Computed values

r2SCAN meta-GGA run on CsRb2Au3Sb2 (C2/m) finished: optical transition energy (median) = 3.181 eV
DFT (PBEsol) run on ordered PbSe0.375S0.625 (P2/m) finished: optical transition energy (median) = 2.579 eV
TASK run on Ir4Bi3SbSe4 (R3) finished: optical transition energy (median) = 3.425 eV
LAK run on Tl3AgH4 (Imm2) finished: optical transition energy (median) = 3.412 eV
HSE06 hybrid DFT run on BeO (P42/mnm) finished: optical transition energy (median) = 16.44 eV
HSE06 hybrid DFT run on Rh4BiP3S4 (R3) finished: optical transition energy (median) = 4.237 eV, RhBiS–RhPS mixing energy (P213 endmembers as reference) = 97.71 meV per atom
r2SCAN meta-GGA run on ordered Mg0.5Zn0.5Ag2SiS4 (Amm2) finished: optical transition energy (median) = 6.498 eV, MgAg2SiS4–ZnAg2SiS4 mixing energy (I-42m endmembers as reference) = 2.850 meV per atom
LAK run on ordered SrAs1.5P1.5 (Cm) finished: optical transition energy (median) = 4.025 eV
DFT (PBEsol) run on ordered Cd0.2Hg0.2Mg0.6Se (Cm) finished: optical transition energy (median) = 5.005 eV
r2SCAN0 run on Cd2Al8As7PS2 (Pm) finished: optical transition energy (median) = 6.344 eV
HSE06 hybrid DFT run on Ga4C3 (C2/m) finished: optical transition energy (median) = 5.774 eV
r2SCAN meta-GGA run on ordered LiCu3Zr0.5Ti0.5Te4 (F-43m) finished: optical transition energy (median) = 3.974 eV, LiCu3TiTe4–LiCu3ZrTe4 mixing energy (P-43m endmembers as reference) = 1.084 meV per atom
GW (G₀W₀@r2SCAN) run on YCuMo2O8 (P-1) finished: optical transition energy (median) = 6.003 eV
HSEsol run on SiSbTe3 (R-3) finished: optical transition energy (median) = 2.667 eV
r2SCAN+D3(BJ) run on BSe (R-3m) finished: optical transition energy (median) = 6.426 eV
mBJ run on ZnP2 (Pna2_1) finished: optical transition energy (median) = 5.384 eV
HSEsol run on LiAg2VS3Se (Cm) finished: optical transition energy (median) = 5.516 eV
HSE06 hybrid DFT run on Na4La2TcReN8 (C2) finished: optical transition energy (median) = 5.716 eV
HSE06 hybrid DFT run on Sc3GaN4 (P-43m) finished: optical transition energy (median) = 7.509 eV, ScN–GaN mixing energy (F-43m endmembers as reference) = 67.55 meV per atom
r2SCAN meta-GGA run on SiC (P3m1) finished: optical transition energy (median) = 8.001 eV
r2SCAN meta-GGA run on triclinic CaGe2O5 finished: optical transition energy (median) = 10.60 eV
GW (G₀W₀@r2SCAN) run on BeGeP2 (Fdd2) finished: optical transition energy (median) = 5.498 eV
r2SCANh run on CuAgHgSiSe2Te2 (Aem2) finished: optical transition energy (median) = 4.390 eV
r2SCAN meta-GGA run on BaTiAs2O8 (P-3) finished: optical transition energy (median) = 8.510 eV
evGW@r2SCAN run on ordered BeSiSb0.5As1.5 (C2) finished: optical transition energy (median) = 4.954 eV
mBEEF run on BaN3Cl (P21/m) finished: optical transition energy (median) = 8.675 eV
rSCAN run on Ca3SeC3 (P-6m2) finished: optical transition energy (median) = 5.650 eV
HSE06 hybrid DFT run on NaAgAlBS4 (C2) finished: optical transition energy (median) = 7.475 eV
HSE06 hybrid DFT run on Ag4Hg2SiGeS8 (Pm) finished: optical transition energy (median) = 6.631 eV, Ag2HgSiS4–Ag2HgGeS4 mixing energy (Pmn21 endmembers as reference) = 0.544 meV per atom
mBJ run on MgAlGaGeN4 (Ima2) finished: optical transition energy (median) = 9.001 eV
HSE06+D3 run on ordered LaBiO2I1.5Br0.5 (I4mm) finished: optical transition energy (median) = 7.036 eV, LaBiO2I2–LaBiO2Br2 mixing energy (P4mm endmembers as reference) = 9.954 meV per atom
HSE06 hybrid DFT run on SrHfO3 (P4/mbm) finished: optical transition energy (median) = 9.825 eV